Calculations on Ga1 Rh5 S8 (F222, No. 22) with HSE06 yield a DOS within ~0.4 eV of EF of 0.289 states/eV per atom.

Calculations on a lead-on-lithium substitution (PbLi) (site 1 of 3) in Li5 O6 Re1 (C2/m, No. 12) (1/20 substitution) with HSE12s yield a calculated maximum bandgap in the neighbourhood of the Fermi energy of 1.584 eV, a calculated E_gap (HOMO-LUMO) of 1.412 eV, a total magnetization of the cell of 1 μB and a largest local magnetic moment (spin contribution) of 0.415 μB.

With PBEsol, we obtain for a cadmium-on-tin substitution (CdSn) (next to 4 In, 6 Mg and 2 Sn) in In2 Mg3 Sn3 (P-1, No. 2) (1/12 substitution) an a of 4.295 angstrom, a lattice constant b of 4.489 angstrom, a unit-cell edge length c of 10.33 angstrom, a mean distance between the dopant and its 12 nearest neighbours of 3.194 angstrom and a per-atom volume change ΔV/V0 of -0.582 %.

With r2SCAN, we obtain for Cd4 Se5 Sn1 (I4/mmm, No. 139) a DOS within ~0.2 eV of EF of 0.119 states/eV per atom.

With LDA, we obtain for a neutral Zn interstitial in Zr4ZnO2 (P21/m) (28-atom cell, from the pure elements) (remark: doubtful: it includes the strain energy of another functional's geometry) an E_form of 2.86 eV.

Calculations on a zinc-on-cobalt substitution (ZnCo) (5-fold site) in Co2 Ge2 Y1 (Cmme, No. 67) (1/12 substitution) with PBEsol yield a DOS within ~0.4 eV of EF of 0.667 states/eV per atom.

Calculations on an Ag1 Cr1 Sr1 Te3(010) slab (P2₁/m, No. 11) (8.4 Å slab) with PBEsol+DMFT yield a largest persistent d-electron local moment in the paramagnet of 3.595 μB and a largest instantaneous d-shell magnetic moment of 3.789 μB.

Calculations on a neutral sulfur vacancy (VS) (6-fold site) in La1 Ni1 S3 Sc1 (P2₁/m, No. 11) (24-atom host supercell, chemical potentials taken from the elemental phases) with HSE06 (remark: doubtful: it includes the strain energy of another functional's geometry) yield an E_form of 4.08 eV.